First-principles data

formula; space group; case; functional; remark; result
NiMo7; P4/mmm; on the lattice of TiMo7; r²SCAN; -; DOS near E_F (about ±0.2 eV) 0.804 states/eV per atom
Al2GeO2; I4/mmm; on the lattice of Sc2GeO2; r²SCAN; -; DOS near E_F (about ±0.2 eV) 0.284 states/eV per atom
ZnNi₂Ti; #123; -; r²SCAN; -; "DOS near E_F (about ±0.2 eV) 0.761 states/eV per atom; ⟨v_F⟩ 3.257 10⁵ m/s"
NiSc₅Mg₄; #123; -; OFR2; -; DOS near E_F (about ±0.2 eV) 0.939 states/eV per atom
Sn₃Rh₂RuU₃; #174; (0001) biaxial strain, ε = +1.5%; optB88-vdW; -; "DOS near E_F (about ±0.2 eV) 1.619 states/eV per atom; spin polarisation in the vicinity of the Fermi level 85.21 %; maximum local spin moment 1.882 Bohr magnetons"
Mo₃CAs; #63; (001) biaxial strain, ε = +0.5%; MS1; -; DOS near E_F (about ±0.2 eV) 0.728 states/eV per atom
VCaNO₂; #140; -; PBEsol; -; DOS near E_F (about ±0.2 eV) 0.156 states/eV per atom
TaV5Rh2; P-4m2; +2% biaxial strain in the (001) plane; PBEsol+SOC; doubtful: the average over energy may be far from the value at the Fermi level itself, and can even change the other way; DOS near E_F (about ±0.2 eV) 0.872 states/eV per atom
Mo₄Cr₂Ta₃; #164; uniaxial [1-100] strain of +2.25%, laterally clamped; optPBE-vdW; -; DOS near E_F (about ±0.2 eV) 0.621 states/eV per atom
CrZr₂TiN₄; #160; -; r²SCAN; -; "DOS near E_F (about ±0.2 eV) 0.281 states/eV per atom; spin polarisation in the vicinity of the Fermi level -23.05 %; maximum local spin moment 2.455 Bohr magnetons"
Bi₂Hg₃KRb₂; #166; at the lattice parameters of Rb₂KAu₃Bi₂; r²SCAN; -; DOS near E_F (about ±0.2 eV) 0.714 states/eV per atom
Y3Tl; Pm-3m; -0.75% biaxial strain in the (111) plane; PBEsol; -; "DOS near E_F (about ±0.2 eV) 1.403 states/eV per atom; ⟨v_F⟩ 2.413 10⁵ m/s; strain energy per atom 0.979 meV atom⁻¹; mean in-plane stress σ_∥ (positive = tensile) -0.822 GPa"
Al₂W₃Ti₂Ta; #5; -; PBEsol; -; DOS near E_F (about ±0.2 eV) 1.114 states/eV per atom
cubic FeBaO₃; -; uniaxial strain ε = +2.4% along [001]; PBEsol; -; "DOS near E_F (about ±0.2 eV) 0.224 states/eV per atom; spin polarisation in the vicinity of the Fermi level -16.66 %; maximum local spin moment 2.727 Bohr magnetons; strain energy per atom 3.963 meV atom⁻¹; longitudinal stress in uniaxial tension (+) or compression (−) 4.306 GPa"
Os₂Er; #227; -; PBEsol; -; "DOS near E_F (about ±0.2 eV) 2.234 states/eV per atom; spin polarisation in the vicinity of the Fermi level -50.46 %; maximum local spin moment 2.661 Bohr magnetons"
TaTi₄Ge₅; #123; -; r²SCAN; -; DOS near E_F (about ±0.2 eV) 0.581 states/eV per atom